Calculations on Ga₂Cu₂SeS₃ [C2, monoclinic] with r2SCAN yield a density of 4.74 g/cm³, an energy above competing phases of 5 meV/atom and a cohesive energy of 3.77 eV/atom.
With r2SCAN, we obtain for Li2Sr2Si5O13 [P-1] a density of 3.12 g/cm³, an energy above competing phases of 24 meV/atom and a cohesive energy of 6.08 eV/atom.
With r2SCAN, we obtain for TiHfCN [R3m, rhombohedral] a density of 9.55 g/cm³, an energy above competing phases of 53 meV/atom, a cohesive energy of 7.35 eV/atom and a states at Fermi level of 0.30 per eV per atom.
With r2SCAN+rVV10, we obtain for LaSrTe₂ [R3̄m, rhombohedral] a density of 5.71 g/cm³, an energy above competing phases of 41 meV/atom, a cohesive energy of 4.70 eV/atom and a states at Fermi level of 0.49 per eV per atom.
With r2SCAN, we obtain for tetragonal lanthanum carbide a density of 5.26 g/cm³, an energy above competing phases of -16 meV/atom, a cohesive energy of 6.71 eV/atom and a states at Fermi level of 0.33 per eV per atom. Experimentally, it has a density of 5.29 g/cm³ (CaC2 type).
Calculations on chalcopyrite CGSe [I4̄2d, tetragonal] with r2SCAN yield a density of 5.55 g/cm³, an energy above competing phases of -43 meV/atom and a cohesive energy of 3.52 eV/atom. Experimentally, CuGaSe2 (I-42d) has a density of 5.56 g/cm³ (chalcopyrite) and a cohesive energy of 3.456 eV per atom (heat of atomization).
Calculations on In₉Rh₄Sc₁₁ [Cmmm, orthorhombic] with r2SCAN+rVV10 yield a density of 6.58 g/cm³, an energy above competing phases of -2 meV/atom, a cohesive energy of 4.65 eV/atom and a states at Fermi level of 0.44 per eV per atom.
Calculations on Zn₃MgSc₂ [P4/mmm, tetragonal] with r2SCAN yield a density of 4.75 g/cm³, an energy above competing phases of 50 meV/atom, a cohesive energy of 2.67 eV/atom and a states at Fermi level of 0.53 per eV per atom.
Calculations on SnHfSi₄O₁₂ [C2/c, monoclinic] with r2SCAN yield a density of 4.31 g/cm³, an energy above competing phases of 94 meV/atom and a cohesive energy of 6.34 eV/atom.
With r2SCAN, we obtain for SnZnTb [P6₃/mmc, hexagonal] a density of 8.21 g/cm³, an energy above competing phases of -69 meV/atom and a states at Fermi level of 0.15 per eV per atom.
With r2SCAN, we obtain for Cs2GeI2Cl4 [I4/mmm] a density of 3.88 g/cm³, an energy above competing phases of 36 meV/atom and a cohesive energy of 2.84 eV/atom.
Calculations on YPb₂SbO₆ [Fm3̄m, cubic] with r2SCAN yield a density of 8.28 g/cm³, an energy above competing phases of 66 meV/atom and a cohesive energy of 4.95 eV/atom.
Calculations on Zr8C3O2 [R-3m] with r2SCAN yield a density of 6.61 g/cm³, an energy above competing phases of 20 meV/atom, a cohesive energy of 7.10 eV/atom and a states at Fermi level of 0.40 per eV per atom.
With r2SCAN+rVV10, we obtain for MgSrBaP₂ [Cmc2₁, orthorhombic] a density of 3.66 g/cm³, an energy above competing phases of 49 meV/atom and a cohesive energy of 3.82 eV/atom.
Calculations on ZnPtBa₂ [R3m, rhombohedral] with r2SCAN yield a density of 5.88 g/cm³ and a cohesive energy of 3.42 eV/atom.
Calculations on ZnTb₅Te₄ [C2/m, monoclinic] with r2SCAN+rVV10 yield a density of 8.00 g/cm³ and a states at Fermi level of 0.364 per eV per atom.